Compound & Symmetry & System & Method & Remark & Maximum local spin moment [μB] \\
\hline
CsTiCl$_{3}$ & P6$_{3}$/mmc & -1.5% (0001) biaxial strain, out-of-plane dimension fixed & PBE & doubtful: the k-mesh, or the interpolation on it, may be too coarse & 0.893 \\